ZnMo2O5 (P3m1, trigonal) was studied in DFT (r2SCAN) (remark: the magnetic order is undecided), where its max. atomic moment equals 1.00 μB, its saturation magnetisation μ_0M_s equals 0.03 T and its energetic preference for ferromagnetism over the lowest-lying alternative ordering equals 0.0 meV per magnetic atom.

Sc2RhSb (Fm-3m, cubic) was studied in DFT (r2SCAN), where its net spin moment equals 0.0 μ_B/atom.